Formula	Symmetry	System	Method	Result
lithium hydride	Fm-3m	-3% uniaxial strain along [110]	r2SCAN	frequency of the lowest Γ-point optical mode (negative values denote imaginary frequencies) 556.5 cm-1
hexagonal lanthana	P-3m1	+1% uniaxial strain along [11-20]	MACE-MPA-0 (machine-learned potential)	frequency of the lowest Γ-point optical mode (negative values denote imaginary frequencies) 90.29 cm-1
ordered AlP0.75As0.25	Amm2	+2.4% uniaxial strain along [010], other dimensions held	r2SCAN	frequency of the lowest Γ-point optical mode (negative values denote imaginary frequencies) 96.74 cm-1; average ε∞ 7.589; directionally averaged long-wavelength refractive index 2.755
hexagonal diamond tin	-	-	PBEsol	frequency of the lowest Γ-point optical mode (negative values denote imaginary frequencies) 26.19 cm-1
rocksalt lanthanum antimonide	-	+1.5% biaxial strain in the (001) plane	PBE	frequency of the lowest Γ-point optical mode (negative values denote imaginary frequencies) 104.5 cm-1
CoAl2Cu	P-6m2	-	PET-OMat-S (machine-learned potential)	frequency of the lowest Γ-point optical mode (negative values denote imaginary frequencies) 93.08 cm-1
CuBiCl4	R-3m	-	PET-MAD-S 1.6 (machine-learned potential)	frequency of the lowest Γ-point optical mode (negative values denote imaginary frequencies) -86.99 cm-1
wurtzite zinc(II) selenide	-	+3% biaxial strain in the (0001) plane	PET-MAD-S 1.6 (machine-learned potential)	frequency of the lowest Γ-point optical mode (negative values denote imaginary frequencies) 54.97 cm-1